crystal; space group; system; method; remark; result
V₂O₁₁Se₂; C2/c, #15; at 600 K; r²SCAN; -; "phononic part of the thermal conductivity 1.6 W/(m K); phonon thermal conductivity of the isotopically pure crystal 1.6 W/(m K); lattice thermal conductivity including grain-boundary scattering (100 nm grains) 1.5 W/(m K); phononic thermal diffusivity 0.58 mm²/s; isochoric heat capacity per unit volume 2.84 MJ/(m³ K); mode-heat-capacity-weighted average anharmonic linewidth as a percentage of frequency 5.1"
GaSrAsO; P6₃mc, #186; -; r²SCAN; signs depend on the cell's orientation; "r33 (ionic) 0.69 pm/V; r51 (ionic) 0.74 pm/V; r13 (ionic) 0.19 pm/V"
Nb₆Ba₃Si₄O₂₆; P6̄2m, #189; holes; HSE06 + SOC; The holes are so heavy that they may hop rather than move in bands, which the calculation assumes; "thermopower S with 1e+18 carriers/cm³ at 900 K 820 μV K⁻¹; thermopower S with 1e+19 carriers/cm³ at 900 K 622 μV K⁻¹; thermopower S with 1e+20 carriers/cm³ at 900 K 423 μV K⁻¹; thermopower S with 1e+21 carriers/cm³ at 900 K 220 μV K⁻¹"
monoclinic Y₂O₃; C2/m, #12; -; r²SCAN; -; "Frohlich parameter (hole) 4.9; dimensionless Fröhlich coupling strength for conduction electrons 3.2"
Heusler InNi₂Sc; -; -; r²SCAN; -; "electron-phonon interaction constant λel-ph 0.33; percentage of the electron-phonon coupling constant λ from the three lowest branches 49 %; critical temperature for superconductivity 0.00 K; Tc^aniso 0.00 K; Sommerfeld constant γ including the electron-phonon factor (1 + λ) 7.3 mJ/(K² mol of formula units); spin-summed density of states at the Fermi energy 0.58 per eV per atom"
graftonite-type Mn₃P₂O₈; P2₁/c, #14; -; r2SCAN+U; without LO-TO splitting; highest-frequency Γ mode without LO–TO splitting 1118 cm-1
CrCoS₃; P2₁/m, #11; -; r²SCAN; without LO-TO splitting; highest-frequency Γ mode without LO–TO splitting 391 cm-1
Ba₂OI₂; Ibam, #72; at 600 K; r2SCAN+rVV10; -; "cubic-to-harmonic force ratio in percent at classical thermal displacements 29; percent 4-phonon contribution to τ⁻¹ of heat-carrying phonons 19; wave-like tunneling share of κL in percent 27"
SrSe2F10; C2/c; -; HSE; -; "ion-clamped dielectric constant 2.45; optical refractive index 1.57; birefringence Δn 0.103; below-gap reflectance 0.049; αe 13.2 Å³ per formula unit"
Ca2HfZrN4; P2/m; -; r²SCAN; -; "calcium phonon band centre 249 cm-1; hafnium phonon band centre 141 cm-1; zirconium phonon band centre 204 cm-1; nitrogen phonon band centre 458 cm-1"
AlY₃O₆; Cmc2₁, #36; electrons; r2SCAN + SOC; -; "thermopower S with 1e+18 carriers/cm³ at 300 K -502 μV K⁻¹; thermopower S with 1e+19 carriers/cm³ at 300 K -313 μV K⁻¹; thermopower S with 1e+20 carriers/cm³ at 300 K -178 μV K⁻¹; thermopower S with 1e+21 carriers/cm³ at 300 K -95 μV K⁻¹"
CdMgTe₂; I4̄2d, #122; electrons; HSE06 + SOC; -; "thermopower S with 1e+18 carriers/cm³ at 300 K -257 μV K⁻¹; thermopower S with 1e+19 carriers/cm³ at 300 K -96 μV K⁻¹; thermopower S with 1e+20 carriers/cm³ at 300 K -25 μV K⁻¹"